DFT results

| crystal | space group | functional | ScInSe2–ScTlSe2 mixing energy (R-3m endmembers as reference) [meV/atom] |
|---|---|---|---|
| Sc2TlInSe4 | P2/m, no. 10 | GGA-PBEsol | 1.094 |
| Sc4Tl3InSe8 | R-3m | HSE06 | 0.520 |